Calculated properties

| crystal | space group | system | method | remark | result |
|---|---|---|---|---|---|
| Pd2Ta | #71 | Cd_Ta, 1 in 9 | PET-OMAD-S (machine-learned potential) | - | substitution energy 1.0 eV |
| GaIrTiCa | #216 | - | PBEsol | doubtful | mean electron effective mass 0.95 m_e |